Calculated properties

Q: What does PBE+D3(BJ) give for TaVS5 [Pmm2] (+2.25% shear strain between [100] and [010])?
A: The mean distance to the nearest neighbour is 2.237 Å, the shortest distance from Ta to its first shell of neighbours is 2.343 Å and the longest distance from Ta to its first shell of neighbours is 2.395 Å.

Q: What does PET-OMAD-S (machine-learned potential) give for tetragonal Cu6TaNbTe8 [P-42m, No. 111]?
A: The formation energy is -0.21 eV/atom.